Simulation summary

4H-CSi (space group #186), O–vacancy pair moving on the C sublattice, path: the lowest for long-range travel within one plane, charge 0 / hybrid DFT (HSE06) (remark: a rival form or path lies close; not checked against measurements) / migration volume ΔVm = ∂Em/∂P 2.3 Å³ / slope of migration energy vs. tensile biaxial strain in the (001) plane -124 meV/% / min. dE_m/dε over orientations (uniaxial stress ∥ [100], tensile ε > 0) -163 meV/% / maximum strain derivative of the migration barrier over orientations, uniaxial stress along [100] (tensile strain positive) 19 meV/%
diamond cubic Si (space group Fd-3m), As migration by the interstitial mechanism, path: the lowest for long-range travel, charge -1 / hybrid DFT (HSE06) (remark: the same calculation in r2SCAN missed its lab check) / migration volume ΔVm = ∂Em/∂P 1.0 Å³ / biaxial strain sensitivity of the activation energy for migration, (001) plane, tension positive, signed minimum over orientations -110 meV/% / dE_m/dε for in-plane biaxial strain, (001) plane (ε > 0 in tension, max. over orientations) 198 meV/% / min. dE_m/dε over orientations (uniaxial stress ∥ [110], tensile ε > 0) -56 meV/% / maximum strain derivative of the migration barrier over orientations, uniaxial stress along [110] (tensile strain positive) 111 meV/%
monoclinic HfO2 (space group #14), diffusion of interstitial Fe, path: the lowest for long-range travel, charge +3 / DFT (r2SCAN) (remark: a change of spin could lower the barrier; a rival form or path lies close; not checked against measurements) / migration volume ΔVm = ∂Em/∂P 7.7 Å³
AlN, diffusion of interstitial Zn, path: the lowest for long-range travel within one plane, charge 0 / DFT (PBEsol) (remark: a rival form or path lies close; not checked against measurements) / migration volume ΔVm = ∂Em/∂P 1.6 Å³ / slope of migration energy vs. tensile biaxial strain in the (001) plane 13 meV/% / min. dE_m/dε over orientations (uniaxial stress ∥ [100], tensile ε > 0) -5 meV/% / maximum strain derivative of the migration barrier over orientations, uniaxial stress along [100] (tensile strain positive) 23 meV/%
HfO4Zr (space group #7), diffusion of interstitial K, an ordered alloy, path: the lowest for long-range travel along one line, charge +1 / DFT (PBEsol) (remark: a rival form or path lies close; not checked against measurements) / migration volume ΔVm = ∂Em/∂P 2.1 Å³ / slope of migration energy vs. tensile biaxial strain in the (001) plane 67 meV/% / strain coefficient of the migration energy under uniaxial tension along [100] 47 meV/%